Calculated properties

a-Si3N4 slab terminated by NH2 (4.3 nm⁻²) and NH (4.3 nm⁻²), bis(acetylacetonato)dioxomolybdenum adsorbed, 2.33 nm² supercell by transition-state theory on r²SCAN+rVV10 (remark: not checked against measurements; one patch of a glass that a learned potential made; the slab has a lower form) => Arrhenius activation energy of molecular desorption (250 °C) 1.10 eV, log10 of the prefactor of molecular desorption in s⁻¹ (250 °C) 19.5, log10 of the rate constant of molecular desorption in s⁻¹ (150 °C) 6.3, log10 of the rate constant of molecular desorption in s⁻¹ (250 °C) 8.9, log10 of the rate constant of molecular desorption in s⁻¹ (350 °C) 10.6, log10 of the rate constant of molecular desorption in s⁻¹ (450 °C) 11.8
amorphous MoO3 with 4.1 OH/nm² (model of the native oxide on Mo), aniline adsorbed, 1.46 nm² supercell by transition-state theory on rev-vdW-DF2//r²SCAN+rVV10 (remark: not checked against measurements; an electron probably moves on adsorption; one patch of a glass that a learned potential made; the adsorbed molecule is an ion) => Arrhenius activation energy of molecular desorption (250 °C) 0.74 eV, log10 of the rate constant of molecular desorption in s⁻¹ (150 °C) 7.7, log10 of the rate constant of molecular desorption in s⁻¹ (250 °C) 9.4, log10 of the rate constant of molecular desorption in s⁻¹ (350 °C) 10.5, log10 of the rate constant of molecular desorption in s⁻¹ (450 °C) 11.3
clean Mo(110), bis(ethylcyclopentadienyl)ruthenium adsorbed on a full inhibitor layer of 3-hexyne (bound by hexyne → C6H9* + ½ H2; 3.3 per nm²), 1.54 nm² supercell by transition-state theory on optB88-vdW//r²SCAN+rVV10 (remark: not checked against measurements; with estimated vibrations) => Arrhenius activation energy of molecular desorption (250 °C) 0.87 eV, log10 of the rate constant of molecular desorption in s⁻¹ (150 °C) 7.9, log10 of the rate constant of molecular desorption in s⁻¹ (250 °C) 9.9, log10 of the rate constant of molecular desorption in s⁻¹ (350 °C) 11.2
OH-terminated amorphous Ta2O5 (4.7 OH nm⁻²), bis(ethylcyclopentadienyl)ruthenium adsorbed on a full inhibitor layer of acetylacetone (enol) (bound by Hacac + OH* → C5H7O2* + H2O; 3.1 per nm²), less one molecule per cell,, 1.27 nm² supercell by transition-state theory on rev-vdW-DF2//r²SCAN+rVV10 (remark: not checked against measurements; one patch of a glass that a learned potential made; the slab has a lower form; with estimated vibrations) => Arrhenius activation energy of molecular desorption (250 °C) 0.86 eV, log10 of the rate constant of molecular desorption in s⁻¹ (150 °C) 8.0, log10 of the rate constant of molecular desorption in s⁻¹ (250 °C) 10.0, log10 of the rate constant of molecular desorption in s⁻¹ (350 °C) 11.3
amorphous SiO2 with 4.1 OH per nm², bis(cyclopentadienyl)cobalt adsorbed on a full inhibitor layer of bis(dimethylamino)dimethylsilane (bound by SiMe2(NMe2)2 + H* → SiC4H12N* + C2H7N; 2.1 per nm²), 1.45 nm² cell by transition-state theory on HSE06-D3(BJ)//r²SCAN+rVV10 (remark: not checked against measurements; one patch of a glass that a learned potential made; the slab has a lower form; with estimated vibrations) => Arrhenius activation energy of molecular desorption (250 °C) 0.65 eV, log10 of the rate constant of molecular desorption in s⁻¹ (150 °C) 8.4, log10 of the rate constant of molecular desorption in s⁻¹ (250 °C) 9.9, log10 of the rate constant of molecular desorption in s⁻¹ (350 °C) 10.9
OH-terminated amorphous Al2O3 (7.2 OH nm⁻²), bis(ethylcyclopentadienyl)ruthenium adsorbed on a full inhibitor layer of (dimethylamino)trimethylsilane (bound by SiMe3(NMe2) + H* → SiC3H9* + C2H7N; 2.7 per nm²), less one molecule per cell,, 1.11 nm² supercell by transition-state theory on ωB97M-V//r²SCAN+rVV10 (remark: not checked against measurements; one patch of a glass that a learned potential made; the slab has a lower form; with estimated vibrations) => Arrhenius activation energy of molecular desorption (250 °C) 0.96 eV, log10 of the rate constant of molecular desorption in s⁻¹ (150 °C) 6.8, log10 of the rate constant of molecular desorption in s⁻¹ (250 °C) 9.0, log10 of the rate constant of molecular desorption in s⁻¹ (350 °C) 10.5
bare C54-TiSi2(001), butylphosphonic acid adsorbed, 1.57 nm² cell by transition-state theory on optB88-vdW//r²SCAN+rVV10 (remark: not checked against measurements; the slab has a lower form) => Arrhenius activation energy of molecular desorption (250 °C) 2.35 eV, log10 of the rate constant of molecular desorption in s⁻¹ (150 °C) -7.8, log10 of the rate constant of molecular desorption in s⁻¹ (250 °C) -2.4, log10 of the rate constant of molecular desorption in s⁻¹ (350 °C) 1.2, log10 of the rate constant of molecular desorption in s⁻¹ (450 °C) 3.8
bare TiN(100), MoO2Cl2 adsorbed on a full inhibitor layer of pivalic acid (bound by tBuCOOH → C5H9O2* + ½ H2; 3.9 per nm²), less one molecule per cell,, 1.78 nm² cell by transition-state theory on optB88-vdW//r²SCAN+rVV10 (remark: not checked against measurements; it binds more strongly between the inhibitors; the adsorbed precursor is ionized, so this holds only at about one per cell; with estimated vibrations) => Arrhenius activation energy of molecular desorption (400 °C) 0.65 eV, log10 of the rate constant of molecular desorption in s⁻¹ (250 °C) 10.1, log10 of the rate constant of molecular desorption in s⁻¹ (400 °C) 11.6, log10 of the rate constant of molecular desorption in s⁻¹ (550 °C) 12.4
clean Ir(111), MoOCl4 adsorbed, 1.02 nm² supercell by transition-state theory on rev-vdW-DF2//r²SCAN+rVV10 (remark: this method missed its lab check on desorption; a lower, reacted state exists; the adsorbed molecule has a nearly broken bond) => Arrhenius activation energy of molecular desorption (250 °C) 2.68 eV, log10 of the rate constant of molecular desorption in s⁻¹ (150 °C) -13.9, log10 of the rate constant of molecular desorption in s⁻¹ (250 °C) -7.8, log10 of the rate constant of molecular desorption in s⁻¹ (350 °C) -3.6, log10 of the rate constant of molecular desorption in s⁻¹ (450 °C) -0.7
hydroxylated m-ZrO2(-111), bridging OH coverage 4.5 nm⁻², MoO2Cl2 adsorbed, 1.33 nm² supercell by transition-state theory on HSE06-D3(BJ)//r²SCAN+rVV10 (remark: not checked against measurements; includes a rearrangement of the surface) => Arrhenius activation energy of molecular desorption (250 °C) 2.79 eV, log10 of the rate constant of molecular desorption in s⁻¹ (150 °C) -15.3, log10 of the rate constant of molecular desorption in s⁻¹ (250 °C) -8.9, log10 of the rate constant of molecular desorption in s⁻¹ (350 °C) -4.6, log10 of the rate constant of molecular desorption in s⁻¹ (450 °C) -1.5
bare Ru(0001), (cyclopentadienyl)tris(dimethylamido)hafnium adsorbed on a full inhibitor layer of trimethoxy(propyl)silane (bound by Si(nPr)(OMe)3 → SiC6H15O3* + ½ H2; 1.9 per nm²), 1.57 nm² cell by transition-state theory on optB88-vdW//r²SCAN+rVV10 (remark: not checked against measurements; with estimated vibrations) => Arrhenius activation energy of molecular desorption (250 °C) 0.86 eV, log10 of the rate constant of molecular desorption in s⁻¹ (150 °C) 8.8, log10 of the rate constant of molecular desorption in s⁻¹ (250 °C) 10.8, log10 of the rate constant of molecular desorption in s⁻¹ (350 °C) 12.1
OH-terminated amorphous HfO2 (6.7 OH nm⁻²), aniline adsorbed, 1.19 nm² supercell by transition-state theory on HSE06-D3(BJ)//r²SCAN+rVV10 (remark: not checked against measurements; one patch of a glass that a learned potential made) => Arrhenius activation energy of molecular desorption (250 °C) 1.41 eV, log10 of the rate constant of molecular desorption in s⁻¹ (150 °C) 1.4, log10 of the rate constant of molecular desorption in s⁻¹ (250 °C) 4.7, log10 of the rate constant of molecular desorption in s⁻¹ (350 °C) 6.9, log10 of the rate constant of molecular desorption in s⁻¹ (450 °C) 8.4
clean Pt(111), MoO2Cl2 adsorbed on a full inhibitor layer of trimethoxy(propyl)silane (bound by Si(nPr)(OMe)3 → SiC6H15O3* + ½ H2; 1.8 per nm²), less one molecule per cell,, 1.67 nm² supercell by transition-state theory on rev-vdW-DF2//r²SCAN+rVV10 (remark: not checked against measurements; with estimated vibrations) => Arrhenius activation energy of molecular desorption (400 °C) 1.43 eV, log10 of the rate constant of molecular desorption in s⁻¹ (250 °C) 3.6, log10 of the rate constant of molecular desorption in s⁻¹ (400 °C) 6.7, log10 of the rate constant of molecular desorption in s⁻¹ (550 °C) 8.6
OH-terminated amorphous TiO2 (4.1 OH nm⁻²), (cyclopentadienyl)trimethoxohafnium adsorbed, 1.46 nm² supercell by transition-state theory on optB88-vdW//r²SCAN+rVV10 (remark: not checked against measurements; one patch of a glass that a learned potential made) => Arrhenius activation energy of molecular desorption (250 °C) 2.09 eV, log10 of the rate constant of molecular desorption in s⁻¹ (150 °C) -1.1, log10 of the rate constant of molecular desorption in s⁻¹ (250 °C) 3.7, log10 of the rate constant of molecular desorption in s⁻¹ (350 °C) 6.9, log10 of the rate constant of molecular desorption in s⁻¹ (450 °C) 9.3
clean W(110), bis(ethylbenzene)molybdenum adsorbed on a full inhibitor layer of butanethiol (bound by BuSH → C4H9* + S* + ½ H2; 2.7 per nm²), 1.48 nm² supercell by transition-state theory on rev-vdW-DF2//r²SCAN+rVV10 (remark: not checked against measurements; a structure isn't fully relaxed; with estimated vibrations) => Arrhenius activation energy of molecular desorption (250 °C) 0.73 eV, log10 of the rate constant of molecular desorption in s⁻¹ (150 °C) 9.8, log10 of the rate constant of molecular desorption in s⁻¹ (250 °C) 11.5, log10 of the rate constant of molecular desorption in s⁻¹ (350 °C) 12.6
amorphous InGaZnO4 with 6.9 OH per nm², butanethiol adsorbed, 1.16 nm² cell by transition-state theory on r²SCAN+rVV10 (remark: not checked against measurements; one patch of a glass that a learned potential made; the slab has a lower form) => Arrhenius activation energy of molecular desorption (250 °C) 0.90 eV, log10 of the prefactor of molecular desorption in s⁻¹ (250 °C) 18.0, log10 of the rate constant of molecular desorption in s⁻¹ (150 °C) 7.3, log10 of the rate constant of molecular desorption in s⁻¹ (250 °C) 9.4, log10 of the rate constant of molecular desorption in s⁻¹ (350 °C) 10.7, log10 of the rate constant of molecular desorption in s⁻¹ (450 °C) 11.7
amorphous WO3 with 4.1 OH per nm² (a model of tungsten's native oxide), carrying the product of Mo(CO)6 → Mo(CO)5* + CO, H2 adsorbed, 1.46 nm² cell by transition-state theory on HSE06-D3(BJ)//r²SCAN+rVV10 (remark: not checked against measurements; one patch of a glass that a learned potential made; the precursor's own reaction is doubtful) => Arrhenius activation energy of molecular desorption (250 °C) 0.04 eV, log10 of the rate constant of molecular desorption in s⁻¹ (150 °C) 12.3, log10 of the rate constant of molecular desorption in s⁻¹ (250 °C) 12.4, log10 of the rate constant of molecular desorption in s⁻¹ (350 °C) 12.5, log10 of the rate constant of molecular desorption in s⁻¹ (450 °C) 12.5
clean Cu(111), HfCl4 adsorbed on a full inhibitor layer of methanethiol (bound by MeSH → CH3S* + ½ H2; 6.1 per nm²), 1.48 nm² supercell by transition-state theory on optB88-vdW//r²SCAN+rVV10 (remark: not checked against measurements; the inhibitors move aside, over an unknown barrier; with estimated vibrations) => Arrhenius activation energy of molecular desorption (250 °C) 0.83 eV, log10 of the rate constant of molecular desorption in s⁻¹ (150 °C) 6.9, log10 of the rate constant of molecular desorption in s⁻¹ (250 °C) 8.8, log10 of the rate constant of molecular desorption in s⁻¹ (350 °C) 10.1
bare Si(100), with buckled dimers (p(2×2)), SiH3Cl adsorbed, 1.18 nm² cell by transition-state theory on optB88-vdW//r²SCAN+rVV10 (remark: not checked against measurements) => Arrhenius activation energy of molecular desorption (250 °C) 0.44 eV, log10 of the rate constant of molecular desorption in s⁻¹ (150 °C) 10.1, log10 of the rate constant of molecular desorption in s⁻¹ (250 °C) 11.1, log10 of the rate constant of molecular desorption in s⁻¹ (350 °C) 11.7, log10 of the rate constant of molecular desorption in s⁻¹ (450 °C) 12.2
bare Co(0001), WF6 adsorbed, 0.84 nm² cell by transition-state theory on r²SCAN+rVV10 => Arrhenius activation energy of molecular desorption (250 °C) 0.75 eV, log10 of the prefactor of molecular desorption in s⁻¹ (250 °C) 16.9, log10 of the rate constant of molecular desorption in s⁻¹ (150 °C) 8.0, log10 of the rate constant of molecular desorption in s⁻¹ (250 °C) 9.7, log10 of the rate constant of molecular desorption in s⁻¹ (350 °C) 10.9, log10 of the rate constant of molecular desorption in s⁻¹ (450 °C) 11.6